Calculated properties

Formula & Space group & Functional & Magnetic moment [μB/atom] \\
\hline
delafossite silver chromite & R-3m & PBE0 & 0.75 \\